| Compound | Case | Method | Remark | 0 K thermochemical limit for the reaction [eV] |
|---|---|---|---|---|
| dissociative electron attachment to gas-phase AlH3(AsH3) yielding AlH2(AsH3)⁻ + H | - | CCSD(T)//ωB97X-D3(BJ) | not checked against measurements | 2.63 |
| dissociative electron attachment to gas-phase MoF3 yielding MoF2⁻ + F | - | r2SCAN-D4//ωB97X-D3(BJ) | not checked against measurements; a ground state's spin is unsure | 4.14 |
| gas-phase dissociative ionization e⁻ + GePhCl3 → GeCl3⁺ + Ph + 2 e⁻ | - | PBE0-D3(BJ)//ωB97X-D3(BJ) | not checked against measurements | 12.14 |
| gas-phase ion-pair formation e⁻ + SiH2(iPr) → SiH(iPr)⁺ + H⁻ + e⁻ | - | ωB97M-V//ωB97X-D3(BJ) | not checked against measurements | 9.88 |
| the gas-phase dissociative ionization e⁻ + LaCl3(OH2) → LaCl2(OH2) + Cl⁺ + 2 e⁻ | - | CCSD(T)//ωB97X-D3(BJ) | not checked against measurements | 18.37 |
| fragmentation of an isolated Zn(SiCl3)Cl molecule into ZnCl⁻ and SiCl3 upon electron attachment | - | r2SCAN-D4//ωB97X-D3(BJ) | not checked against measurements | 0.83 |
| the gas-phase dissociative ionization e⁻ + SiF(NMe2)3 → SiF(NMe2)2⁺ + NMe2 + 2 e⁻ | - | r2SCAN-D4//ωB97X-D3(BJ) | not checked against measurements | 9.92 |
| gas-phase ion-pair formation e⁻ + InMe(NHtBu) → InMe⁻ + NHtBu⁺ (rearranged) + e⁻ | - | r2SCAN-D4//ωB97X-D3(BJ) | not checked against measurements | 6.12 |
| the gas-phase dissociative electron attachment e⁻ + Ir(CO)(PMe3) → Ir(CO)⁻ + PMe3 | - | r2SCAN-D4//ωB97X-D3(BJ) | not checked against measurements; includes a large, rough spin-orbit shift | 1.14 |
| gas-phase ion-pair formation e⁻ + TeEtCl → TeCl⁻ + C2H5⁺ + e⁻ | - | CCSD(T)//ωB97X-D3(BJ) | not checked against measurements | 7.95 |
| the gas-phase dissociative ionization e⁻ + AlMe2(OH2) → AlMe(OH2)⁺ + CH3 + 2 e⁻ | - | B2GP-PLYP-D3(BJ)//ωB97X-D3(BJ) | not checked against measurements | 8.51 |
| dissociative electron attachment to gas-phase MnI(CO) yielding Mn(CO)⁻ + I | - | B2GP-PLYP-D3(BJ)//ωB97X-D3(BJ) | not checked against measurements; spin-contaminated | 2.48 |
| gas-phase dissociative ionization e⁻ + C2HF3 → CF2=CH + F⁺ + 2 e⁻ | parent molecule: trifluoroethylene | CCSD(T)//ωB97X-D3(BJ) | - | 22.44 |
| gas-phase dissociative ionization e⁻ + GaH2Me → GaH2⁺ + CH3 + 2 e⁻ | - | r2SCAN-D4//ωB97X-D3(BJ) | not checked against measurements | 10.14 |
| electron-impact fragmentation of SiHFBr gas into the cation SiHF⁺ and the atomic anion Br⁻ | - | ωB97M-V//ωB97X-D3(BJ) | not checked against measurements | 8.70 |
| the gas-phase dissociative electron attachment e⁻ + CH2FCHF2 → CH2FCF2⁻ (as loosely held pieces) + H | parent molecule: 1,1,2-trifluoroethane | B2GP-PLYP-D3(BJ)//ωB97X-D3(BJ) | not checked against measurements | 2.01 |
| TiF3(PH3)⁺ formation from gas-phase TiF4(PH3) (e⁻ + TiF4(PH3) → TiF3(PH3)⁺ + F + 2e⁻) | - | ωB97M-V//ωB97X-D3(BJ) | not checked against measurements | 12.80 |
| fragmentation of an isolated GeF2(OH) molecule into GeF2⁻ and OH upon electron attachment | - | CCSD(T)//ωB97X-D3(BJ) | not checked against measurements | 1.23 |
| gas-phase dissociative electron attachment e⁻ + InH2(iPr) → InH2 + iPr⁻ | - | PBE0-D3(BJ)//ωB97X-D3(BJ) | not checked against measurements | 2.56 |
| gas-phase PH3⁺ formation via e⁻ + ZrF4(PH3) → ZrF4 + PH3⁺ + 2e⁻ | - | B2GP-PLYP-D3(BJ)//ωB97X-D3(BJ) | not checked against measurements | 10.15 |
| gas-phase dissociative electron attachment e⁻ + FeCp(NH2) → Fe(NH2)⁻ + Cp | - | PBE0-D3(BJ)//ωB97X-D3(BJ) | not checked against measurements | 2.69 |
| gas-phase ion-pair formation e⁻ + c-C5F10 → C5F9⁺ (SMILES F[C]1C(F)(F)C(F)(F)C(F)(F)C1(F)F) + F⁻ + e⁻ | parent molecule: decafluorocyclopentane | PBE0-D3(BJ)//ωB97X-D3(BJ) | not checked against measurements | 11.49 |
| the gas-phase dissociative electron attachment e⁻ + AlCl2(NHtBu) → AlCl2⁻ + NHtBu | - | PBE0-D3(BJ)//ωB97X-D3(BJ) | not checked against measurements | 1.86 |
| gas-phase dissociative electron attachment e⁻ + SiMe3(OMe) → SiMe3⁻ + OCH3 | - | ωB97M-V//ωB97X-D3(BJ) | not checked against measurements | 4.15 |
| the gas-phase dissociative ionization e⁻ + VO(OiPr) → V(OiPr)⁺ + O + 2 e⁻ | - | ωB97M-V//ωB97X-D3(BJ) | not checked against measurements | 12.64 |
| gas-phase dissociative electron attachment e⁻ + Ta(CH2Ph)Cl4 → Ta(CH2Ph)Cl3 + Cl⁻ | - | ωB97M-V//ωB97X-D3(BJ) | not checked against measurements | 0.11 |
| gas-phase dissociative ionization e⁻ + InH(NEt2) → In(NEt2)⁺ + H + 2 e⁻ | - | r2SCAN-D4//ωB97X-D3(BJ) | not checked against measurements | 7.79 |
| MnO⁺ formation from gas-phase MnOF (e⁻ + MnOF → MnO⁺ + F + 2e⁻) | - | PBE0-D3(BJ)//ωB97X-D3(BJ) | not checked against measurements | 13.35 |
| dissociative electron attachment to gas-phase GaCl(AsH3) yielding Ga(AsH3)⁻ + Cl | - | CCSD(T)//ωB97X-D3(BJ) | not checked against measurements | 4.28 |
| gas-phase dissociative electron attachment e⁻ + WF6(PMe3) → WF5(PMe3) + F⁻ | - | B2GP-PLYP-D3(BJ)//ωB97X-D3(BJ) | not checked against measurements | 0.60 |
| gas-phase dissociative ionization e⁻ + Si(CH2Ph)Cl3 → SiCl3⁺ + CH2Ph + 2 e⁻ | - | B2GP-PLYP-D3(BJ)//ωB97X-D3(BJ) | not checked against measurements; spin-contaminated | 11.42 |
| gas-phase dissociative ionization e⁻ + Nb(NtBu) → Nb + NtBu⁺ (rearranged) + 2 e⁻ | - | ωB97M-V//ωB97X-D3(BJ) | not checked against measurements; unsure, as CCSD(T) disagrees | 11.05 |